DFT results

Within r2SCAN, an O atom (bonded to 2 Ga and 2 Zn; 3.00 Å from the defect) at an O vacancy holding one H (charge -1; as H on metal; the missing O was bonded to 2 Ga and 2 Zn; nearest metals Ga at 1.8 Å, Ga at 2.2 Å, Zn at 2.4 Å, Zn at 2.6 Å and Zn at 2.9 Å) in amorphous In-Ga-Zn oxide (In:Ga:Zn = 1:3:6) (remark: such values missed their lab check; a learned potential made the glass; metals trap two of the electrons, and in HSE06 such forms are almost never as stable as charge +1) is found to have a nuclear quadrupole coupling constant C_Q of ¹⁷O of 2.86 MHz and a quadrupolar asymmetry parameter ηQ of 0.83.